Calculated properties

## bare GaAs(110) surface, reaction Ga(C2H5)3(g) → Ga(C2H5)2* + C2H5* (dissociative adsorption; Ga(C2H5)2 goes to the As atom and C2H5 to the Ga atom) at two top atoms that face each other across a trough (bare Ga and bare As), 1.35 nm² supercell
ωB97M-V//r2SCAN+rVV10 results
remark: r2SCAN+rVV10 missed its lab check on barriers
transition-state energy relative to the adsorbed state: 0.05 eV
ΔETS with reactants at infinite separation as reference: -1.28 eV
activation energy of the reverse reaction: 0.24 eV
overall activation energy, largest rise from any state to a later one: 0.05 eV

## reaction Ru(tmm)(CO)3(g) + 11 H2O(g) → Ru(s) + 7 CO2(g) + 14 H2(g), tmm: trimethylenemethane
optB88-vdW//rev-vdW-DF2 results
remark: this method missed its lab check, putting depositions too far uphill
ΔE_rxn (electronic): 3.16 eV
free energy of reaction, ΔGr, at 200 °C and a partial pressure of 1 bar for each gas: -3.69 eV
free energy of reaction, ΔGr, at 300 °C and a partial pressure of 1 bar for each gas: -4.61 eV
free energy of reaction, ΔGr, at 400 °C and a partial pressure of 1 bar for each gas: -5.57 eV

## bare, unpassivated (100) MgO, surface Mg atom (bonded to 5 O, and to O of the adsorbate; 0.1 Å above the adsorbate-free surface's top heavy atom; one of 4 alike) beside intact adsorbed Ti(OiPr)4, at a coverage of 0.57/nm²
HSE06 ΔSCF on r2SCAN+rVV10 geometries results
remark: its lab check passed, but had no case like this; its calibration, in a metal, may not carry over
BE(Mg 2p3/2) relative to E_vac of the surface prior to adsorption (single-line experimental calibration): 53.81 eV

## GeAsSe (No. 52), palladium interstitial
G₀W₀@r2SCAN + r2SCAN+rVV10 relaxation energies results
remark: a lower state may be missing; less sure for a partly filled d or f shell; not converged with the cell's size; not checked against measurements
(+/2+) CTL above the VBM: 0.46 eV
(0/+) CTL above the VBM: 0.74 eV